{"compound": "HgTe", "space_group": "P3221", "method": "rev-vdW-DF2", "remark": "doubtful", "electron effective mass m* [m0]": 0.76, "experiment": "HgTe (F-43m): electron mass = 0.029 m_e"}